Within r2SCAN+rVV10//rev-vdW-DF2, BN(C(CH3)(NCH3))(CH3)* + H* formation from BHN(C(CH3)(NCH3))(CH3)* on a (111)-oriented Rh surface (remark: not checked against measurements; the slab's lower magnetic state isn't used) is found to have a ΔE_rxn (species adsorbed separately) of -0.42 eV.